First-principles data

crystal, space group, method, mean atomic volume [Å^3/atom]
PdSmSb2, "P4/nmm, No. 129", DFT (r2SCAN), 24